1. monoclinic Hf3Zr2Ti2N7 [C2/m], (100) slab, 9.8 Å thick film: DFT (PBEsol) surface energy 2.18 J/m2
2. In4Ga2AsSb5 [P3m1], Hg substituting for In (site 2 of 4), 1 in 12: r2SCAN meta-GGA unit-cell edge length a 4.448 angstrom, unit-cell edge length c 22.26 angstrom, avg. dopant–NN distance (4 neighbors) 2.765 angstrom, change in average atomic volume -0.734 %
3. monoclinic Zr5TiN [Cm]: r2SCAN meta-GGA average volume per atom 19.8 Å3/atom
4. Sn3Ge4Se2Te5 [Cm], Al substituting for Sn (site 2 of 3), 1 in 9: optB88-vdW (remark: doubtful: it includes the strain energy of another functional's geometry) substitutional energy 0.25 eV